Simulation summary

r2SCAN + SOC predicts that SnFe5 [#164] has a local orbital moment on Sn for spin quantisation along the c axis of 0.004 μ_B and an orbital contribution to the Sn magnetic moment with spins oriented along the a axis of 0.004 μ_B. r2SCAN + SOC predicts that Fe2ZnAl3 [P4/mmm] has a local orbital moment on Fe for spin quantisation along the c axis of 0.040 μ_B and an orbital contribution to the Fe magnetic moment with spins oriented along the a axis of 0.042 μ_B. r2SCAN + SOC gives Sc2VTe4 [Cm] an orbital contribution to the V magnetic moment with spins oriented along [1 −0.02 −0.28] of -0.001 μ_B and an orbital contribution to the V magnetic moment with spins oriented along [0 1 −0.02] of 0.006 μ_B. r2SCAN + SOC predicts that Ti6MnTe2 [P-62m] has a local orbital moment on Mn for spin quantisation along the c axis of 0.007 μ_B and an orbital contribution to the Mn magnetic moment with spins oriented along the a axis of 0.007 μ_B. r2SCAN + SOC gives IrRh3Fe4 [#47] a local orbital moment on Ir for spin quantisation along the c axis of 0.134 μ_B and an Ir orbital magnetic moment (spin quantization axis along b) of 0.136 μ_B. r2SCAN + SOC gives Fe4TaTi [#164] a local orbital moment on Ta for spin quantisation along the c axis of 0.026 μ_B and an orbital contribution to the Ta magnetic moment with spins oriented along the a axis of 0.020 μ_B. r2SCAN + SOC gives Ni2MnCr [#139] a local orbital moment on Cr for spin quantisation along the c axis of -0.007 μ_B, a local orbital moment on Mn for spin quantisation along the c axis of 0.014 μ_B, an orbital contribution to the Cr magnetic moment with spins oriented along the a axis of 0.002 μ_B and an orbital contribution to the Mn magnetic moment with spins oriented along the a axis of 0.013 μ_B. r2SCAN + SOC predicts that Zr2Co3Ru [P63/mmc] has a local orbital moment on Zr for spin quantisation along the c axis of -0.014 μ_B, an orbital contribution to the Zr magnetic moment with spins oriented along the a axis of -0.014 μ_B and an orbital contribution to the Ru magnetic moment with spins oriented along the a axis of -0.001 μ_B. r2SCAN + SOC predicts that Ir9NiCr2 [#123] has a local orbital moment on Ni for spin quantisation along the c axis of 0.002 μ_B and an orbital moment μ_L of Ni with magnetisation parallel to [110] of 0.005 μ_B. r2SCAN + SOC gives Co2SrP2N [#139] a local orbital moment on Co for spin quantisation along the c axis of 0.011 μ_B. r2SCAN + SOC predicts that Pd5CrAs [#123] has a local orbital moment on Cr for spin quantisation along the c axis of 0.022 μ_B and an orbital contribution to the Cr magnetic moment with spins oriented along the a axis of 0.025 μ_B. r2SCAN + SOC predicts that CrAgS2 [#166] has a local orbital moment on Cr for spin quantisation along the c axis of -0.011 μ_B and an orbital contribution to the Cr magnetic moment with spins oriented along the a axis of -0.019 μ_B. r2SCAN + SOC gives SnCoFeHf [#216] an orbital contribution to the Fe magnetic moment with spins oriented along the a axis of 0.045 μ_B. r2SCAN + SOC gives InCo2Sc [#51] an orbital contribution to the Sc magnetic moment with spins oriented along the a axis of -0.012 μ_B and a Sc orbital magnetic moment (spin quantization axis along b) of -0.021 μ_B. r2SCAN + SOC predicts that TaFe2Ru [P4mm] has a local orbital moment on Ta for spin quantisation along the c axis of -0.021 μ_B, a local orbital moment on Ru for spin quantisation along the c axis of 0.009 μ_B and an orbital contribution to the Ru magnetic moment with spins oriented along the a axis of 0.018 μ_B. r2SCAN + SOC gives MnTl2Na2O6 [#12] an orbital contribution to the Mn magnetic moment with spins oriented along [0.02 0 1] of -0.018 μ_B and an orbital contribution to the Mn magnetic moment with spins oriented along [1 0 0.28] of -0.016 μ_B. r2SCAN + SOC predicts that Pt9Pd2Co [#123] has a local orbital moment on Co for spin quantisation along the c axis of 0.039 μ_B, a local orbital moment on Pd for spin quantisation along the c axis of -0.008 μ_B, an orbital moment μ_L of Co with magnetisation parallel to [110] of 0.041 μ_B and an orbital moment μ_L of Pd with magnetisation parallel to [110] of -0.014 μ_B. r2SCAN + SOC gives VMn2Ga5 [I4/mmm] a local orbital moment on Mn for spin quantisation along the c axis of 0.016 μ_B and an orbital contribution to the Mn magnetic moment with spins oriented along the a axis of 0.012 μ_B. r2SCAN + SOC gives RhPt6Au [P4/mmm] a local orbital moment on Rh for spin quantisation along the c axis of -0.016 μ_B, a local orbital moment on Au for spin quantisation along the c axis of -0.003 μ_B, an orbital moment μ_L of Rh with magnetisation parallel to [110] of 0.028 μ_B and an orbital moment μ_L of Au with magnetisation parallel to [110] of -0.002 μ_B. r2SCAN + SOC gives CrMn2Tl2S6 [#12] an orbital contribution to the Tl magnetic moment with spins oriented along [1 0 0.54] of -0.022 μ_B, an orbital contribution to the Mn magnetic moment with spins oriented along [1 0 0.54] of 0.002 μ_B, an orbital contribution to the Cr magnetic moment with spins oriented along [1 0 0.54] of -0.020 μ_B, a Tl orbital magnetic moment (spin quantization axis along b) of -0.019 μ_B, a Mn orbital magnetic moment (spin quantization axis along b) of 0.002 μ_B and a Cr orbital magnetic moment (spin quantization axis along b) of -0.023 μ_B. r2SCAN + SOC predicts that IrCo2ScB [#123] has a local orbital moment on Co for spin quantisation along the c axis of 0.016 μ_B, a local orbital moment on B for spin quantisation along the c axis of -0.006 μ_B and an orbital contribution to the Co magnetic moment with spins oriented along the a axis of 0.034 μ_B. r2SCAN + SOC gives V3TaSe8 [#187] a local orbital moment on Ta for spin quantisation along the c axis of -0.035 μ_B and an orbital contribution to the Ta magnetic moment with spins oriented along the a axis of -0.008 μ_B. r2SCAN + SOC gives Zr6CoRh [I4/mmm] an orbital contribution to the Rh magnetic moment with spins oriented along the a axis of 0.014 μ_B. r2SCAN + SOC gives VTa2Sr3O9 [#164] an orbital contribution to the Ta magnetic moment with spins oriented along [−0.27 −0.53 1] of -0.003 μ_B and an orbital contribution to the V magnetic moment with spins oriented along [−0.27 −0.53 1] of -0.034 μ_B.